rhombohedral Al4C3 by r2SCAN's harmonic phonons => ΔE_g(ZPR) at fixed lattice constants with r²SCAN phonons -247 meV, electron–phonon band gap shift at 300 K from r2SCAN phonons, excluding thermal expansion -302 meV
monoclinic ordered Sc0.125Ga0.875N in Cm, monoclinic by r2SCAN's harmonic phonons => ΔE_g(ZPR) at fixed lattice constants with r²SCAN phonons -211 meV, electron–phonon band gap shift at 300 K from r2SCAN phonons, excluding thermal expansion -270 meV
1T-ZrS2 by r2SCAN's harmonic phonons => ΔE_g(ZPR) at fixed lattice constants with r²SCAN phonons -120 meV, electron–phonon band gap shift at 300 K from r2SCAN phonons, excluding thermal expansion -127 meV
BaBe(AsO4)F in Cc by r2SCAN's harmonic phonons => ΔE_g(ZPR) at fixed lattice constants with r²SCAN phonons -825 meV, electron–phonon band gap shift at 300 K from r2SCAN phonons, excluding thermal expansion -1221 meV